First-principles data

We ran rev-vdW-DF2 on rock-salt vanadium monoxide and found that its energy of formation is -1.82 eV per atom. In the lab, it shows a formation enthalpy of -426.8 kJ/mol (298 K).
We ran r2SCAN+D4 on rhombohedral cesium germanium iodide (CsGeI₃) [R3m, #160] and found that its energy of formation is -0.93 eV per atom.
We ran MACE-MPA-0 (a learned potential that was trained on PBE), at its own relaxed structure and not DFT's on trigonal calcium hydroxide (Ca(OH)₂) [P-3m1, #164] and found that its energy of formation is -1.85 eV per atom. In the lab, Ca(OH)2 (P-3m1) shows a formation enthalpy of -235.5 kcal/mol, or -2.042 eV/atom (CdI2 type, 298 K).
When delafossite CuGaO2 [R-3m] is calculated with HSE06+D3, the energy of formation is -1.43 eV per atom.
When monoclinic Na₂In₂SiS₆ [Cc, #9] is calculated with MS2, the energy of formation is -0.92 eV per atom.
When orthorhombic PbVO₃Cl [Pnma, #62] is calculated with r2SCAN+D3, the energy of formation is -2.10 eV per atom.
We ran r2SCANh on B2 TmCd and found that its energy of formation is -0.37 eV per atom.
We ran r2SCAN, corrected for spin-orbit coupling on trigonal Rb₃Sb₂Br₉ [P-3m1, #164] and found that its energy of formation is -1.28 eV per atom.